With r²SCAN, we obtain for cubic Sm2O3 (space group Ia-3) an average frequency weighted by the Sm partial VDOS of 147 cm^-1 and an average frequency weighted by the O partial VDOS of 387 cm^-1. With r2SCAN+rVV10, we obtain for orthorhombic CrMnRb2S4 (space group Fddd) an average frequency weighted by the Rb partial VDOS of 69 cm^-1, an average frequency weighted by the Mn partial VDOS of 174 cm^-1, an average frequency weighted by the Cr partial VDOS of 275 cm^-1 and an average frequency weighted by the S partial VDOS of 223 cm^-1. Calculations on orthorhombic CaSe2O5 (space group Pbcn) with r²SCAN yield an average frequency weighted by the Ca partial VDOS of 225 cm^-1, an average frequency weighted by the Se partial VDOS of 241 cm^-1 and an average frequency weighted by the O partial VDOS of 411 cm^-1. With r2SCAN+rVV10, we obtain for Ba3OSe2 (space group C2/c) an average frequency weighted by the Ba partial VDOS of 85 cm^-1, an average frequency weighted by the O partial VDOS of 312 cm^-1 and an average frequency weighted by the Se partial VDOS of 100 cm^-1. With r2SCAN+U, we obtain for Ga2V4O9 (space group C2/c) an average frequency weighted by the Ga partial VDOS of 224 cm^-1, an average frequency weighted by the V partial VDOS of 292 cm^-1 and an average frequency weighted by the O partial VDOS of 455 cm^-1. Calculations on GdCr3(BO3)4 (space group R32) with r2SCAN+U yield an average frequency weighted by the Gd partial VDOS of 121 cm^-1, an average frequency weighted by the Cr partial VDOS of 326 cm^-1, an average frequency weighted by the B partial VDOS of 897 cm^-1 and an average frequency weighted by the O partial VDOS of 528 cm^-1. With r2SCAN+U, we obtain for triclinic VNbF6 (space group P-1) an average frequency weighted by the Nb partial VDOS of 251 cm^-1, an average frequency weighted by the V partial VDOS of 267 cm^-1 and an average frequency weighted by the F partial VDOS of 279 cm^-1. Calculations on monoclinic SnBaO2 (space group P21/c) with r²SCAN yield an average frequency weighted by the Ba partial VDOS of 89 cm^-1, an average frequency weighted by the Sn partial VDOS of 148 cm^-1 and an average frequency weighted by the O partial VDOS of 325 cm^-1. With r²SCAN, we obtain for triclinic VAg2BaSeS3 (space group P1) an average phonon frequency of 155 cm^-1, a Debye characteristic temperature from the first moment of the phonon spectrum of 297 K, a largest gap in the vibrational density of states (VDOS) of 75 cm^-1, a phonon zero-point energy EZP of 28.8 meV per atom and a specific heat cv at 298 K of 0.322 kJ/(kg K). Calculations on orthorhombic Ti2Ge3Si (space group C2221) with r²SCAN yield an average frequency weighted by the Ti partial VDOS of 246 cm^-1, an average frequency weighted by the Ge partial VDOS of 164 cm^-1 and an average frequency weighted by the Si partial VDOS of 257 cm^-1. With r²SCAN, we obtain for triclinic CrInLa3S7 (space group P1) an average frequency weighted by the La partial VDOS of 102 cm^-1, an average frequency weighted by the In partial VDOS of 131 cm^-1, an average frequency weighted by the Cr partial VDOS of 164 cm^-1 and an average frequency weighted by the S partial VDOS of 221 cm^-1. With r²SCAN, we obtain for CaGeSeO6 (space group P-31c) an average frequency weighted by the Ca partial VDOS of 208 cm^-1, an average frequency weighted by the Ge partial VDOS of 288 cm^-1, an average frequency weighted by the Se partial VDOS of 337 cm^-1 and an average frequency weighted by the O partial VDOS of 502 cm^-1.